First-principles data

rev-vdW-DF2 predicts that atomic Ir adsorbed on Ir(111) precovered with 9.7 O per nm² (1.03 nm² cell) (remark: the layer rearranges into a higher form than its reference, and a lower one may exist; the search may have missed a lower arrangement of the layer) has a net Bader charge of the adsorbate of 0.88 e, a work function change upon adsorption, ΔΦ of -0.31 eV and an ω_max of the adsorbate (harmonic) of 249 cm-1. LAK with a full core hole on r2SCAN geometries predicts that an O atom (neighbours In at 2.07 Å (which has 6 O), In at 2.10 Å (5 O), In at 2.12 Å (5 O); 2.43 Å from the defect) at an O vacancy (charge +2; the missing O was bonded to 2 In, 1 Ga and 1 Zn; nearest metals Zn at 2.2 Å, In at 2.5 Å, In at 2.6 Å, Ga at 3.0 Å and Ga at 3.3 Å) in low-density a-InGaZnO4 model with ρ = 5.53 g·cm⁻³ (remark: such values missed their lab check; a learned potential made the glass; includes a lasting rearrangement of the glass) has an O K-edge NEXAFS onset shift referenced to the same atom without the defect of -0.68 eV and an O K-edge XAS centroid shift vs. the same atom in the defect-free structure of -0.30 eV. ωB97M-V//ωB97X-D3(BJ) gives the gas-phase dissociation Hf(EtCp)(NMe2)⁺ (rearranged) → Hf(EtCp) + NMe2⁺ (remark: not checked against measurements; a ground state's spin is unsure; the ion is taken intact, though it has a lower isomer) an energy change on dissociation at 0 K of 7.50 eV. RPBE//r2SCAN+rVV10 predicts that 4H-SiC(0001), with one H on each top Si atom, after adsorbing 2.0 O per nm² (0.98 nm² supercell) (remark: a rebuilt layer, which a real surface needn't reach; on the hexagonally stacked one of this polytype's two terraces; r2SCAN+rVV10 missed its lab check on level shifts) has a ΔV_vac relative to the unmodified surface, referenced to the bulk-like potential in the slab interior of -0.28 eV. a collision-limit estimate on r2SCAN-D4//PBE0-D3(BJ) gives the gas-phase reaction MgHCl → MgCl + H (remark: not checked against measurements) a log10 k∞ (s⁻¹), upper bound, 200 °C of -14.3, a log10 k∞ (s⁻¹), upper bound, 300 °C of -9.0 and a log10 k∞ (s⁻¹), upper bound, 400 °C of -5.3. r2SCAN+rVV10 predicts that the reaction O-H* + Sn(iPr)(NMe2)3 → O-Sn(iPr)(NMe2)2* + HNMe2 (first ligand exchange) on hydroxylated bixbyite In2O3(111) surface with a bridging OH density of 3.4 nm⁻² (1.78 nm² supercell) (remark: not checked against measurements) has a binding energy before reaction (negative if bound) of -1.80 eV, a ΔE_rxn from the separated reactants to the separated products of -0.90 eV, an overall reaction energy at the best site found, separated reactants to separated products of -2.04 eV, an energy of reaction from isolated reactants to adsorbed products, before any product desorbs of -1.79 eV and an energy of desorption of the gaseous product of 0.89 eV. r²SCAN gives a Ga atom (bonded to 5 O; 2.49 Å from the defect) at interstitial H (charge +1; as a hydroxyl; nearest metals In at 2.4 Å, Ga at 2.5 Å, In at 2.6 Å, Ga at 3.0 Å and Ga at 3.4 Å) in amorphous In-Ga oxide (In:Ga = 1:5) (remark: not checked against measurements; a learned potential made the glass; without the cell's charged background, about 0.2 eV higher per unit of positive charge; with the core hole its sign may differ) an initial-state gallium 1s core-electron binding energy minus its mean value in the film without defects of 0.00 eV and a ΔEB(Ga 1s, initial state) with respect to the same site in the defect-free cell of 0.24 eV. r2SCAN+rVV10//rev-vdW-DF2 gives SiCl2F2* → SiClF2* + Cl* on the Si/Ti-terminated C54-TiSi2(131) surface (lattice parameters a < b < c) (remark: the same calculation in rev-vdW-DF2 missed its lab check) an activation energy from the adsorbed reactant of 0.23 eV and a transition-state energy referenced to the vapor-phase reactant of -0.55 eV. GGA-PBEsol gives cleavage through a sheet of Pd on Co sites in the (0001) plane of cobalt (Co) (P63/mmc, #194) (Pd coverage 4.78 atoms nm⁻² or 1 per 4 primitive 1×1 cells of the plane, no net cell charge, cut through a 1.98 Å interlayer gap, Pd embedded in the bulk before separation) a q_Bader(Pd) of -0.49 e, a minimum Pd-Co distance of 2.457 angstrom, a magnetic moment on the Pd atom of 0.38 μB and a dilation normal to the plane of the sheet of 0.11 angstrom. LAK on r2SCAN geometries gives germanium (space group Fd-3m) substitutionally doped with bismuth to 3.4×10²⁰ atoms/cm³ (0.781 atomic percent) (regularly spaced neutral dopants, constrained to the pristine r2SCAN cell, no SO coupling, CBM assigned to the L point) (remark: not checked against measurements) an rms electron–defect scattering matrix element of the dopant multiplied by supercell volume Ω, for q = 0.96 Å⁻¹ at 0.02 eV from the conduction band edge of 57 eV Å³. HSE06 on r2SCAN+rVV10 geometries predicts that GaN with 18.8% cation-site Ti doping compensated by 6.25% cation-site vacancies in the layered-hexagonal (h-BN-type) phase, layers held planar (zero stress, one Ga36Ti9N48 special quasirandom structure (SQS)) (remark: this method missed its lab check) has a calculated electronic band gap (counting any defect levels) of 2.82 eV. r2SCAN on r2SCAN+rVV10 geometries predicts that the reaction Sr-O + H2O → Sr-OH + H-O of one molecule with one Sr-O bond in SrTiO3 in the amorphous state (at a representative 2.59 Å Sr–O bond, with the attacked Sr coordinated by 7 O, and the leaving O by 1 Ti and 3 Sr at 89°, 97° and 110° to that bond) (remark: barely checked against measurements; a learned potential made the glass; other bonds change too; probably about 0.2 eV too low, to judge by coupled cluster on molecules; the search is unsure in glasses with a metal; the attacked bond doesn't fully break) has a TS energy (relative to the isolated molecule and bare glass) of 0.36 eV and an activation energy relative to the molecule's lowest-energy state next to the bond of 0.27 eV. rev-vdW-DF2 gives the reaction CH3CH(CH3)NCHCHNC(CH3)CH3* → CH3CH(CH3)NCHCHNC(CH2)CH3* + H* on Al/Co-terminated CoAl(110) (remark: this method missed its lab check; the program warned about an electronic state) an activation energy from the adsorbed reactant of 0.77 eV. r2SCAN+rVV10 gives a free-standing (101) film of 6 cation layers cut from polar orthorhombic (Pca21) ZrO2 (polar axis c, 1×2 cell, with 1 × (O²⁻ added on the positive face and O²⁻ taken off on the negative face) per 74 Å² cell) (remark: not checked against measurements) a γ_surf (mean of both faces) of 1.95 J/m², a total energy relative to the bulk m-phase (P21/c) of 788.4 meV per cation, an energy of the parent bulk crystal relative to the bulk monoclinic (P21/c) phase of 34.8 meV per cation, a (E − E_bare)/N for N charge pairs placed on the film's surfaces of -0.926 eV, an E_vac(P+ face) − E_vac(P− face) of 0.28 eV and a change in ionization potential relative to the bare film (from the bulk VBM, averaged over both surfaces) of 0.14 eV. HSE predicts that interstitial H in amorphous In-Ga-Zn oxide (In:Ga:Zn = 2:3:1) (remark: a learned potential made the glass; not checked against measurements; the RPA puts such levels lower in energy; some of its traps are shallow in r2SCAN, and may ionise in a larger cell) has a σ over samples of E(+1/-1), each charge state at its most stable site of 0.18 eV. rev-vdW-DF2 predicts that an ordered monolayer of the sulfonic acid C18H38O3S (R-SO3H → RSO3* + H*, R = octadecyl, H* on a surface anion) on bare m-HfO2(001) surface (3.79 molecules/nm², 1 per cell) (remark: this kind of calculation missed its lab check) has a molecular layer thickness, taken as the vertical distance from the uncoated surface's top atom to the layer's top atom, H not counted of 17.2 angstrom.